| compound | theory | work of separation [J m⁻²] | shortest film–substrate distance [angstrom] | interface dipole Δ [eV] |
|---|---|---|---|---|
| tetragonal PbF4(001)/tetragonal MgF2(100) junction | r2SCAN+rVV10 | 0.510 | 1.99 | 1.41 |